DFT results

crystal  space group  case  theory  remark  result
scheelite dysprosium orthovanadate  -  (001) surface, 5.6 Å film  r²SCAN  doubtful: the cell isn't fully relaxed  IP 6.51 eV
CsLi2YBr6  P1  neutral Br vacancy (site 6 of 6), 30-atom cell, from the pure elements  r²SCAN  -  formation energy E_f 4.35 eV